Calculated properties

Compound	Space group	System	Method	Remark	avg. E$_{bind}$ per Li atom [eV]	Average potential vs. Li metal for complete Li removal [V]	Volume expansion on Li insertion, relative to the empty host [%]	Energy of the fully Li-extracted structure relative to competing phases [meV atom⁻¹]
LiSmCu$_{2}$P$_{2}$	P-3m1	element: Li	DFT-r2SCAN	4f levels left out	1.34	1.34	6.2	-5